{"compound": "hexagonal rhenium diboride", "system": "r2SCAN structure", "method": "r²SCAN", "ρ₀λ product along a (constant mean free path approximation) [×10⁻¹⁶ Ω m²]": 17.7, "ρ₀λ product along c (constant mean free path approximation) [×10⁻¹⁶ Ω m²]": 6.33, "ρλ product (constant mean free path, from the direction-averaged conductivity) [×10⁻¹⁶ Ω m²]": 11.1}
{"compound": "amorphous In-Ga-Zn-O (In:Ga:Zn = 1:1:2)", "system": "Zn atom (bonded to 4 O at 1.96 to 2.06 Å), defect-free, quenched sample 3", "method": "r2SCAN with semicore states", "remark": "such values missed their lab check; a learned potential made the glass", "⁶⁷Zn quadrupole coupling constant (C_Q) [MHz]": 12.7}
{"compound": "near-interface Si dangling bond backed by three N, Si3N4 on the polar faces of GaN", "system": "5.1 Å into the amorphous Si3N4 from interface 2, the N face, (000-1), of GaN against Si3N4, total charge 0, reaction: Si• + HF → Si-F + H", "method": "HISS", "remark": "one path at one site in one model; not checked against measurements", "E_FS − E(DB⁰) − E(HF, gas) [eV]": -0.53, "E(separated products) − E(separated reactants) [eV]": -0.73}
{"compound": "clean C54-TiSi2(001)", "system": "HfCl4 adsorbed on a full inhibitor layer of (dimethylamino)trimethylsilane (bound by SiMe3(NMe2) → SiC3H9* + C2H6N*; 1.3 per nm²), less one molecule per cell,, 1.57 nm² cell", "method": "transition-state theory on rev-vdW-DF2//r2SCAN+rVV10", "remark": "not checked against measurements; its electronic state is in doubt; the slab has a lower form; with estimated vibrations", "Arrhenius E_a for molecular desorption at 250 °C [eV]": 3.47, "log10 of the first-order rate constant for molecular desorption in s⁻¹ at 150 °C": -23.7, "log10 of the first-order rate constant for molecular desorption in s⁻¹ at 250 °C": -15.8, "log10 of the first-order rate constant for molecular desorption in s⁻¹ at 350 °C": -10.5}
{"compound": "an intermediate of the gas-phase ligand exchange SnCl2 + AlH3 → SnHCl + AlH2Cl", "system": "singlet, with both the old and the new bonds", "method": "PW6B95-D3(BJ)//ωB97X-D3(BJ)", "remark": "not checked against measurements", "H − H(separated reactants) at 298 K [kJ/mol]": -135.1}
{"compound": "an isolated pair of neutral H and Xe atoms", "system": "lowest electronic state found, the interaction energy over the bare nuclei's repulsion", "method": "scalar-relativistic r2SCAN", "remark": "not checked against measurements", "φ(r = 0.25 Å)": 0.232, "φ(r = 0.3 Å)": 0.188, "φ(r = 0.35 Å)": 0.153, "φ(r = 0.4 Å)": 0.126, "φ(r = 0.45 Å)": 0.106, "φ(r = 0.5 Å)": 0.0898}
{"compound": "antiperovskite CSc3Tl", "system": "r2SCAN structure", "method": "r2SCAN+SOC + Boltzmann transport with a constant mean free path", "remark": "the same calculation in r2SCAN missed its lab check; its Fermi surface is small, so slight doping could change this greatly", "n_H(295 K) from the magnitude of the mean Hall coefficient [×10²² cm⁻³]": 0.0509, "μ_H(295 K) per nm of mean free path [cm²/Vs]": 2.84}
{"compound": "rutile TiO2", "system": "(100) film strained 50% of the way to the lattice of MoO2, space group Pnnm, the ideal rutile cell's axes", "method": "r2SCAN+rVV10", "remark": "not checked against measurements; undoped rutile TiO2 comes out much too soft", "ionic dipole moment per unit volume from formal charges [μC cm⁻²]": 0.0}
{"compound": "electron-induced heterolytic cleavage AuCl(CO) → Au(CO)⁺ + Cl⁻ in the gas phase", "method": "CCSD(T)//ωB97X-D3(BJ)", "remark": "not checked against measurements", "thermodynamic energy threshold E_thr at 0 K [eV]": 8.61}
{"compound": "low quartz (silica)", "system": "O-site Te (TeO), net spin 2 μB at charge +2 and 1 μB at charge +1, in a metastable form at charge +2", "method": "HSE06", "mass-weighted structural difference ΔQ = (Σ m_i ΔR_i²)^½ between charge states +2 and +1 [amu^½ Å]": 8.97, "largest atomic displacement between the +2 and +1 charge states [angstrom]": 1.12}
{"compound": "gaseous MoO(NMe2)", "system": "name: (dimethylamido)oxomolybdenum", "method": "binary-encounter-Bethe (BEB) theory on Hartree-Fock orbitals with an ωB97M-V threshold", "remark": "not checked against measurements; Hartree-Fock's electronic state may differ from DFT's", "total ionization cross section at an incident electron energy of 8 eV [Å²]": 0.117, "total ionization cross section at an incident electron energy of 10 eV [Å²]": 0.501, "total ionization cross section at an incident electron energy of 12 eV [Å²]": 1.04, "total ionization cross section at an incident electron energy of 15 eV [Å²]": 2.19, "total ionization cross section at an incident electron energy of 20 eV [Å²]": 4.90, "total ionization cross section at an incident electron energy of 30 eV [Å²]": 8.96}
{"compound": "beta-gallium oxide", "space_group": "C2/m, monoclinic", "system": "O-site C (CO), threefold (two tetrahedral Ga neighbors) O site, neutral, C relaxed off the site, 1e20 defects/cm³", "method": "HSE06 (partly with r2SCAN force constants) + T-matrix and Boltzmann transport", "remark": "the same calculation in r2SCAN missed its lab check", "mean phonon-defect scattering rate τ⁻¹ at 1.5 THz from the mass perturbation V_M alone [ns⁻¹]": 0.0011, "mean phonon-defect scattering rate τ⁻¹ at 2 THz from the mass perturbation V_M alone [ns⁻¹]": 0.0041, "mean phonon-defect scattering rate τ⁻¹ at 3 THz from the mass perturbation V_M alone [ns⁻¹]": 0.016, "mean phonon-defect scattering rate τ⁻¹ at 4 THz from the mass perturbation V_M alone [ns⁻¹]": 0.060, "mean phonon-defect scattering rate τ⁻¹ at 6 THz from the mass perturbation V_M alone [ns⁻¹]": 0.91}